formula, space group, case, functional, remark, result
4H-SiC (P63mc) with Te on 2.78% of the Si sites (1.3×10²¹ cm⁻³), -, "periodic array of neutral dopants, site beside 4 C (quasi-cubic), at the undoped r2SCAN lattice, site symmetry m, no spin-orbit coupling", DFT (r2SCAN), "not checked against measurements; another form is close in energy, and other methods may prefer it; the conduction band edge is ill-defined", "doping-induced energy shift of the bottom level of the split CB edge manifold -0.821 eV; spectral weight carried by the lowest level arising from the conduction-band-edge splitting 39 %; ΔE_C on doping, 2nd-lowest sublevel of the split edge 0.244 eV; spectral weight of the second-lowest sublevel of the split CBM 49 %"
RbAu3Ga2, Pnma, "crystal structure from r²SCAN, cell edges b, c, a in order of increasing length", PBEsol + Boltzmann transport with a constant mean free path, the same calculation in r2SCAN missed its lab check; so anisotropic that a polycrystal's value can lie far from the mean, "295 K Hall concentration (unsigned, from the mean Hall coefficient) 1.21 ×10²² cm⁻³; ratio of Hall mobility to mean free path (in nm) at 295 K 1.70 cm² V⁻¹ s⁻¹"
the aqueous cleavage of the Si-F bond of Si(SiH3)3-F (a cluster model of silicon after a halogen's etch) by OH⁻, -, "no further explicit waters, etchant at 1 mol/L, associative path", r²SCAN-D4/SMD//B3LYP-D4, "this method missed its lab check; the change with temperature is unreliable; with so few waters the separated reactants lie too high, so the etchant seems too reactive", "log10 k (Eyring, per bond, k in s⁻¹, 80 °C, 1 M etchant) 8.1"
"AlMe2Cl adsorbed on fluorinated bixbyite Y2O3(111), with 9.3 F per nm²", -, "molecular adsorbate, areal density 0.52 nm⁻²", HSE06-D3//r²SCAN+rVV10, not checked against measurements; one of several forms of this termination, adsorption energy with respect to 1/2 (AlMe2Cl)2(g) -2.07 eV